At the hybrid DFT (HSE06) level, a slab cut parallel to the (001) plane of Cu3Sn (about 10 Å thick, with In for the outermost Sn) (remark: doubtful) shows an electron work function of 4.29 eV. At the hybrid DFT (HSE06) level, neutral La_Ba in monoclinic Ba2LaZrO6 (C2/m, #12) (30-atom cell, from the pure elements) (remark: doubtful: it includes the strain energy of another functional's geometry) shows a formation energy E_f of -4.52 eV. At the DFT (PBEsol) level, the (11-20) face of trigonal CsLiZrF6 (P312, #149) (8.2 Å film) shows a γ_surf of 0.53 J/m^2. At the DFT (PBEsol) level, Ag_Mg in rhombohedral MgSc2SnO6 (R3, #146) (1 in 4) shows a net spin magnetization integrated over the cell of 1 μB and a largest local magnetic moment (spin contribution) of 0.418 μB. According to HSE12, monoclinic In2Ga2ZnCuO8 (Pm, #6) has a magnetization M of 0.07 μB per atom. At the PET-OMAD-S+D3(BJ) (machine-learned potential) level, neutral Al_In (next to 2 As and 2 P) in orthorhombic In3Al3P2As4 (C222, #21) (24-atom cell, from the pure elements) shows a formation energy E_f of -0.48 eV. According to DFT (PBEsol), neutral V_Zn in tetragonal NiCuZnAl (P4mm, #99) (32-atom cell) has a density of electronic states g(E) within roughly 0.4 eV on either side of the Fermi level of 0.371 states/eV per atom. According to HISS+SOC, the (10-10) face of hexagonal ScRuSi (P-62m, #189) (5.9 Å film) has an electron work function of 4.02 eV. According to hybrid DFT (HSE06), the (101) face of tetragonal Y2Sc4Sn3O2 (I4/mmm, #139) (8.5 Å film) (remark: doubtful: it includes the strain energy of another functional's geometry) has a γ_surf of 1.15 J/m^2. At the hybrid DFT (HSE06) level, tetragonal Mg2Ga5 (I4/mmm, #139) shows a density of electronic states g(E) within roughly 0.4 eV on either side of the Fermi level of 0.208 states/eV per atom. At the DFT (PBEsol) level, neutral V_N (next to 3 Mo, 2 Ta and 1 W) in monoclinic TaWMo2N4 (C2, #5) (24-atom cell) shows a density of electronic states g(E) within roughly 0.4 eV on either side of the Fermi level of 0.414 states/eV per atom. According to hybrid DFT (HSE06), tetragonal LaIr2Zn2B (P4/mmm, #123) has a density of electronic states g(E) within roughly 0.4 eV on either side of the Fermi level of 0.231 states/eV per atom.